DFT results

1. CuGe3S8F48 [C2/m]: r2SCAN+rVV10 ρ 2.93 g/cc, formation energy ΔEcp relative to the most competing phases 72 meV per atom, cohesive energy Ec 3.37 eV/atom
2. BaGe2O5 [Cmce, No. 64]: r²SCAN ρ 6.13 g/cc, formation energy ΔEcp relative to the most competing phases 29 meV per atom, cohesive energy Ec 5.24 eV/atom
3. Cr5B3 [I4/mcm]: r²SCAN ρ 6.73 g/cc, formation energy ΔEcp relative to the most competing phases 39 meV per atom, cohesive energy Ec 4.78 eV/atom, electronic density of states at the Fermi level N(EF) 0.70 per eV per atom
4. Mo8VCa7O32 [P1, No. 1]: r2SCANh ρ 4.38 g/cc, formation energy ΔEcp relative to the most competing phases 32 meV per atom